trigonal ordered Mo0.25W0.75S0.25Se1.75 (space group P3m1, No. 156); HSE06+D3(BJ) (remark: doubtful: it includes the strain energy of another functional's geometry); E_form -0.69 eV atom⁻¹
monoclinic ZrW2MoC4 (space group C2/m, No. 12); RPA@r2SCAN; E_form -0.18 eV atom⁻¹
tetragonal Fe2InSi (space group P4/mmm, No. 123); MACE-MPA-0 (machine-learned potential); E_form -0.05 eV atom⁻¹
orthorhombic Sc2AsSbO8 (space group Cmmm, No. 65); SevenNet-0 (machine-learned potential); E_form -2.26 eV atom⁻¹
tetragonal Ti8Ru3Pd (space group P4/mmm, No. 123); PET-OMat-S (machine-learned potential); E_form -0.50 eV atom⁻¹
monoclinic MgCd2Sn2O5 (space group Cm, No. 8); hybrid DFT (HSE06) (remark: doubtful: it includes the strain energy of another functional's geometry); E_form -1.34 eV atom⁻¹
orthorhombic ordered Cu2HgSn0.5Ge0.5Te4 (space group Amm2, No. 38); MACE-MPA-0 (machine-learned potential); E_form -0.16 eV atom⁻¹
Ti2WS2Se4 (space group P3m1); PET-MAD-S 1.6 (machine-learned potential) (remark: doubtful: it includes the strain energy of another functional's geometry); E_form -1.03 eV atom⁻¹
rhombohedral K3RbZnP2 (space group R3m, No. 160); DFT (PBEsol); E_form -0.37 eV atom⁻¹
tetragonal InSbS2 (space group P4/mmm, No. 123); GAM; E_form 0.03 eV atom⁻¹
Ag2CdSnS2Se2 (space group P1); DFT (PBEsol); E_form -0.24 eV atom⁻¹
tetragonal Ba2Cu2NiO2Se2 (space group I4/mmm, No. 139); DFT (PBEsol); E_form -1.31 eV atom⁻¹